Q: What does DFT (PBE) give for SnSiGe (Cm, no. 8)?
A: The energy relative to the composition-weighted average of SnSi2 and SnGe2 in their C2/m forms is 13.06 meV atom⁻¹.